First-principles data

SiMe3Cl adsorbed on bare W(110), coverage 0.88 per nm², intact by r2SCAN+rVV10 (remark: at best metastable, as a reacted form is lower in r2SCAN+rVV10) -> shortest Cl_ads–W_surf bond distance 2.64 Å, maximum change in Si–Cl bond length upon adsorption 0.068 Å, maximum change in Si–C bond length upon adsorption -0.010 Å
HCl on pristine WC(0001) with an outermost W layer, coverage 1.14 per nm², intact by vdW-DF2 (remark: at best metastable, as a reacted form is lower in r2SCAN+rVV10) -> shortest Cl_ads–W_surf bond distance 3.00 Å